{"compound": "Rb2MgHgF6", "space_group": "Fm-3m", "method": "mBEEF", "formation enthalpy [eV atom⁻¹]": -2.84}